First-principles data

[r2SCAN] ordered ZnSe0.25S0.75 (P-43m), Rh replacing Zn, an ordered alloy (remark: this charge state isn't settled): d_min(Rh–S), q = +1 = 2.34 Å, displacement of Rh from the lattice site in charge state +1 = 0.09 Å